| Compound | Symmetry | System | Theory | Remark | Result | measured |
|---|---|---|---|---|---|---|
| In4NP2Sb | No. 156 | - | mBEEF | - | theoretical band gap 0.00 eV | - |
| cubic Si3N4 | - | biaxially strained by +3% in the (111) plane, cell otherwise fixed | TM | - | onset of strong absorption (10 per μm) 5.398 eV; reflectance at 589 nm 16.76 %; refractive index at 589 nm 2.386; extinction coefficient at 589 nm 0.000; refractive index at 193 nm 3.174; extinction coefficient at 193 nm 0.534 | unstrained Si3N4 (amorphous): refractive index 2.02 (at 633 nm) |
| Cd3Hg2ZnS6 | P3m1 | - | Stillinger-Weber (force field) | - | volume 24.0 Å³ per atom | - |
| Ta8Co3NiAl12 | R-3m | - | TASK | - | density of states within about 0.4 eV of the Fermi level 0.668 states/eV per atom | - |
| CuV3O8 | C2/m | +1% biaxial strain in the (010) plane | GGA-PBEsol | doubtful | volume 12.7 Å³ per atom | - |
| Sn2GeC5 | No. 44 | - | SevenNet-l3i5 (machine-learned potential) | doubtful: it relaxed to a cell whose proportions differ from the given one's by over 8% | volume 13.6 Å³ per atom | - |
| K3Mg2F7 | I4/mmm | -3% biaxial strain in the (001) plane | HLE17 | doubtful | hole mass (harmonic mean over directions) 4.411 m_e | - |
| 1:2 ordered perovskite Ta2MgBa3O9 | - | - | LDA | - | mean electron mass 0.68 electron masses | - |
| Fe3CrNb2 | No. 194 | [0001] axis strained uniaxially by -1.2% | PET-OMat-S (machine-learned potential) | - | energy relative to the unstrained cell 1.217 meV/atom; uniaxial stress, positive in tension -2.549 GPa | - |
| In4Al3NSb6 | R3m | - | PET-OMat-S (machine-learned potential) | - | lowest optical phonon at the zone centre (negative if imaginary) 20.18 cm⁻¹ | - |
| C5H10N2O5 | C2/c | at 1 GPa | r2SCAN+D3(BJ) | doubtful | hole mass (harmonic mean over directions) 8.165 m_e | - |
| ScHTeSe | No. 36 | - | MACE-MPA-0+D3(BJ) (machine-learned potential) | doubtful: it relaxed to a cell whose proportions differ from the given one's by over 8% | volume 22.2 Å³ per atom | - |
| CoPtAg2Al4 | P4mm | - | GGA-PBEsol | - | energy of formation -0.41 eV per atom | - |
| PdZrSr2O6 | No. 123 | P4/mmm site ordering, fraction of unlike pairs = 67% | r²SCAN | - | density 5.883 g/cm³; mean distance to the nearest neighbour 2.166 Å | - |
| NbVO5 | P4/nmm | - | HSE06+BSE | - | binding energy of the lowest direct exciton 0.581 eV | - |
| SiSe2 | No. 14 | - | HSE06+D3(BJ) | - | theoretical band gap 3.29 eV | SiSe2 (phase not stated): band gap 2.4 eV |
| MoTi2S6 | - | isolated sheet | HSE06 | - | theoretical band gap 0.00 eV | - |
| In3Na | No. 221 | - | WC | doubtful | density of states within about 0.2 eV of the Fermi level 0.540 states/eV per atom; mean Fermi velocity 9.075 10⁵ m/s | - |
| Mo5Al | No. 65 | - | SevenNet-l3i5 (machine-learned potential) | - | bulk modulus 221 GPa | - |
| Ga6AsSb5 | C222 | - | r²SCAN | - | hole mass (harmonic mean over directions) 0.057 m_e | - |
| RbCrSe2O8 | P-3 | - | r²SCAN | - | energy of formation -1.33 eV per atom | - |
| BiSF | No. 62 | - | rev-vdW-DF2 | - | bulk modulus 48 GPa | - |
| Al4Ni2PtCo | No. 99 | - | SevenNet-0 (machine-learned potential) | - | lowest optical phonon at the zone centre (negative if imaginary) 42.32 cm⁻¹ | - |
| TiHfGe | No. 129 | +3% (110) biaxial strain | r²SCAN | - | strain normal to the (110) plane -1.658 % | - |